DFT results

Crystal & Method & Shortest bond from adsorbate Mo to surface Mo [Å] & Minimum bond length from adsorbed-species hydrogen to surface molybdenum [Å] & r_max(Mo–H), adsorbate-internal bonds [Å] \\
\hline
Mo(321) with adsorbed MoH2 & rev-vdW-DF2 & 2.37 & 1.97 & 1.98 \\